First-principles data

- Fe2Pd8Co (space group C2/m): DFT-PBEsol atomic volume 13.8 A^3/atom
- Pb2FeTaO6 (lead iron tantalum oxide) (space group Pmm2), uniaxial [001] strain of -1%: MACE-MPA-0 (machine-learned potential) (remark: not the ground state) atomic volume 13.5 A^3/atom